Calculated properties

Q: What does hybrid DFT (HSE06) give for Be on B's site in Ba7Zr(BO3)6 (space group R-3)?
A: The (+/0) thermodynamic transition level above the valence band edge is 0.75 eV, the (+/0) thermodynamic transition level below the conduction band edge is 4.99 eV, the (0/-) thermodynamic transition level above the valence band edge is 1.25 eV and the (0/-) thermodynamic transition level below the conduction band edge is 4.49 eV.

In experiments on SiC (6H, P63mc), the defect level above the valence band is 0.78 eV (for Er, donor, DLTS).
Q: What does r²SCAN with HSE06 band edges give for Er on C's site in 3C-SiC (space group F-43m) (remark: further charges may be stable; 4f levels left out)?
A: The (3+/2+) thermodynamic transition level above the valence band edge is 1.09 eV, the (3+/2+) thermodynamic transition level below the conduction band edge is 1.14 eV, the (2+/+) thermodynamic transition level above the valence band edge is 1.78 eV, the (2+/+) thermodynamic transition level below the conduction band edge is 0.45 eV, the (+/0) thermodynamic transition level above the valence band edge is 1.90 eV and the (+/0) thermodynamic transition level below the conduction band edge is 0.33 eV.

Q: What does r²SCAN with HSE06 band edges give for interstitial O in tetragonal SrZrO3 (space group I4/mcm) (remark: further charges may be stable; The perfect crystal gains by a distortion that a defect or a carrier set off in another calculation, so it is probably unstable at 0 K, and these numbers are for the undistorted form)?
A: The (2+/0) thermodynamic transition level above the valence band edge is 0.50 eV, the (2+/0) thermodynamic transition level below the conduction band edge is 4.73 eV, the (0/2-) thermodynamic transition level above the valence band edge is 2.38 eV and the (0/2-) thermodynamic transition level below the conduction band edge is 2.85 eV.

Task: estimate the hybrid DFT (HSE06) result for Al on the Cd site (Al_Cd) in AlCd2AgS4 (space group I-42m, tetragonal).
Answer: (+/0) thermodynamic transition level above the valence band edge 2.43 eV and (+/0) thermodynamic transition level below the conduction band edge 0.04 eV

Q: What does DFT (r2SCAN) give for a defect pair of substitutional Nb on the Hf site and a Hf vacancy defect (Nb_Hf–Vac_Hf) in monoclinic hafnium(IV) oxide (remark: Nb_Hf–v_Hf(-4) may not be converged; Nb_Hf–v_Hf can rearrange into a lower defect)?
A: The (3-/4-) thermodynamic transition level above the valence band edge is 4.09 eV.

Task: estimate the r²SCAN with HSE06 band edges result for interstitial O in Ba2Hf3O8 (space group C2/m) (remark: further charges may be stable).
Answer: (0/-) thermodynamic transition level above the valence band edge 2.41 eV, (0/-) thermodynamic transition level below the conduction band edge 3.29 eV, (-/2-) thermodynamic transition level above the valence band edge 3.10 eV and (-/2-) thermodynamic transition level below the conduction band edge 2.60 eV

Task: estimate the hybrid DFT (HSE06) result for substitutional Sn on the In site (Sn_In) in delafossite copper indium oxide.
Answer: (+/0) thermodynamic transition level above the valence band edge 1.59 eV and (+/0) thermodynamic transition level below the conduction band edge 0.10 eV

Task: estimate the hybrid DFT (HSE06) result for a defect pair of substitutional As on the Si site and a Si vacancy defect (As_Si–Vac_Si) in quartz (silicon(IV) oxide) (space group P3_221, trigonal) (remark: As_Si–v_Si(-1) has rearranged away from the named sites; the host may rearrange around As_Si–v_Si(-1); As_Si–v_Si(-3) may not be converged).
Answer: (-/3-) thermodynamic transition level above the valence band edge 5.18 eV and (-/3-) thermodynamic transition level below the conduction band edge 2.61 eV